Computed values

With r2SCAN+rVV10, we obtain for Y₆PSe₃S₂ (No. 12) a density of states within about 0.4 eV of the Fermi energy of 0.358 states/eV per atom.

With r2SCAN+D3(BJ), we obtain for a neutral magnesium-on-tin antisite defect (Mg_Sn) in SnSc₂Mg (No. 123) (cell size N_atoms = 32) a density of states within about 0.4 eV of the Fermi energy of 0.883 states/eV per atom.

Calculations on RhIr₆V (No. 123) with r2SCAN+SOC yield a density of states within about 0.4 eV of the Fermi energy of 0.880 states/eV per atom.

Calculations on Y2Pt6Si (R-3m) with SOGGA11 yield a density of states within about 0.4 eV of the Fermi energy of 0.349 states/eV per atom.

With r²SCAN, we obtain for a lead-for-tin substitution (Pb_Sn) in SnLa₂Ge₂ (No. 127) (site fraction 1/6) a density of states within about 0.4 eV of the Fermi energy of 0.429 states/eV per atom.

Calculations on a neutral silver-on-platinum antisite defect (Ag_Pt) in Ag₃Pd₂Pt (No. 164) (cell size N_atoms = 36) with HSE06 yield a density of states within about 0.4 eV of the Fermi energy of 0.384 states/eV per atom.

Calculations on a neutral arsenic monovacancy (V_As) in Ti₂NAs (No. 160) (cell size N_atoms = 28) with HISS yield a density of states within about 0.4 eV of the Fermi energy of 0.301 states/eV per atom.

With LDA, we obtain for Co₁₁Si₅ (No. 221) a density of states within about 0.4 eV of the Fermi energy of 1.211 states/eV per atom, a spin polarization P close to the Fermi level of -55.52 %, a largest local magnetic moment (spin contribution) of 1.251 Bohr magnetons, a MAE per atom (> 0 for easy axis) of 0.000 meV/atom, a MCA energy density (+ easy axis, − easy plane) of 0.000 MJ/m³ and a M_orb for the most magnetic atomic species of 0.055 Bohr magnetons.

With AM05, we obtain for Sr2Pt4Si3 (C2) (remark: doubtful: the cell's symmetry or starting geometry may have kept it from a lower structure) a density of states within about 0.4 eV of the Fermi energy of 0.543 states/eV per atom.

With r2SCAN+rVV10, we obtain for a neutral boron monovacancy (V_B) (site 3 of 6) in B₃N₂As (No. 156) (cell size N_atoms = 48) a density of states within about 0.4 eV of the Fermi energy of 0.045 states/eV per atom.

Calculations on a cadmium-for-aluminum substitution (Cd_Al) (site 1 of 3) in Al₅Ag (No. 123) (site fraction 1/20) with AM05 yield a density of states within about 0.4 eV of the Fermi energy of 0.392 states/eV per atom.

With LDA, we obtain for Co substituting for Mo in A15 Mo3Al (Pm-3n) (8.33% Co) a density of states within about 0.4 eV of the Fermi energy of 0.609 states/eV per atom.

With PBEsol, we obtain for a germanium-for-gallium substitution (Ge_Ga) in GaHf₅Sb₃ (No. 193) (site fraction 1/4) a density of states within about 0.4 eV of the Fermi energy of 0.415 states/eV per atom.

With HSEsol, we obtain for L11 PtCu (R-3m) a density of states within about 0.4 eV of the Fermi energy of 0.294 states/eV per atom.

With HISS, we obtain for NiNb₄P (No. 124) a density of states within about 0.4 eV of the Fermi energy of 0.574 states/eV per atom.

With HISS, we obtain for AlPt₂Ti (No. 123) (at a (001) biaxial strain of -1%) a density of states within about 0.4 eV of the Fermi energy of 0.356 states/eV per atom.

With vdW-DF3-opt1, we obtain for a lithium-for-vanadium substitution (Li_V) in V₂Ta Laves phase (No. 227) (site fraction 1/16) a density of states within about 0.4 eV of the Fermi energy of 1.108 states/eV per atom.

With PBEsol, we obtain for CuNiO2 (C2/m) (remark: doubtful: it relaxed to a cell whose proportions differ from the given one's by over 8%) a density of states within about 0.4 eV of the Fermi energy of 0.506 states/eV per atom, a spin polarization P close to the Fermi level of 67.68 % and a largest local magnetic moment (spin contribution) of 0.742 Bohr magnetons.

With HISS, we obtain for IrNb (No. 51) a density of states within about 0.4 eV of the Fermi energy of 0.676 states/eV per atom.

Calculations on MoSnTe₄ (No. 187) with r2SCAN+rVV10 (remark: doubtful) yield a density of states within about 0.4 eV of the Fermi energy of 0.374 states/eV per atom.

With mTASK, we obtain for an iron-for-palladium substitution (Fe_Pd) in Zn₄PdY (No. 216) (site fraction 1/4) a density of states within about 0.4 eV of the Fermi energy of 0.347 states/eV per atom, a spin polarization P close to the Fermi level of 2.79 %, a net spin magnetisation per cell of 1.228 Bohr magnetons and a largest local magnetic moment (spin contribution) of 3.019 Bohr magnetons.

With r2SCAN+SOC, we obtain for a sulfur-for-phosphorus substitution (S_P) (next to 3 Hf and 3 Zr) in Zr₃HfSb₂P₂ (No. 156) (site fraction 1/8) a density of states within about 0.4 eV of the Fermi energy of 0.267 states/eV per atom.

With HSE12s, we obtain for a silver-for-platinum substitution (Ag_Pt) in PdPt₂Si₄ (No. 166) (site fraction 1/8) a density of states within about 0.4 eV of the Fermi energy of 0.259 states/eV per atom.

Calculations on Ru₂YBP (No. 63) with PBEsol yield a density of states within about 0.4 eV of the Fermi energy of 0.527 states/eV per atom, a Hill shear modulus of 76.41 GPa, a modulus of elasticity (Hill average) of 203.3 GPa, a max. Γ phonon freq. (computed cell) of 861.2 cm-1, a polycrystalline Poisson's ratio ν (Hill average) of 0.330 and a polycrystalline longitudinal sound velocity of 6.329 km/s.

With r2SCAN+rVV10, we obtain for a neutral Ba-on-V antisite (6-fold site) in Ba2V5O9 (P4/mmm) (32-atom cell) a density of states within about 0.4 eV of the Fermi energy of 0.281 states/eV per atom.

With PBEsol, we obtain for a zirconium-for-platinum substitution (Zr_Pt) in PtTe₂ (platinum ditelluride) (No. 164) (site fraction 1/9) a density of states within about 0.4 eV of the Fermi energy of 0.395 states/eV per atom.

Calculations on Cu substituting for Rh (site 1 of 4) in Mg2Rh9Zn (P4/mmm) (1 in 36) with HISS yield a density of states within about 0.4 eV of the Fermi energy of 0.566 states/eV per atom.

Calculations on AlNb₃C (No. 63) with WC yield a density of states within about 0.4 eV of the Fermi energy of 0.468 states/eV per atom.

Calculations on AlPd₉Zr₂ (No. 123) with BEEF-vdW yield a density of states within about 0.4 eV of the Fermi energy of 0.302 states/eV per atom.

Calculations on a neutral Te vacancy (site 3 of 7) in Nb3WSeTe7 (Cm) (36-atom cell) with r2SCAN+rVV10 yield a density of states within about 0.4 eV of the Fermi energy of 0.718 states/eV per atom.

Calculations on AlSc₂YC (No. 123) with r2SCAN+SOC (remark: doubtful: the average over energy may be far from the value at the Fermi level itself, and can even change the other way) yield a density of states within about 0.4 eV of the Fermi energy of 0.295 states/eV per atom.

Calculations on BiNiSr₂O₆ (No. 139) with vdW-DF2 yield a density of states within about 0.4 eV of the Fermi energy of 0.223 states/eV per atom.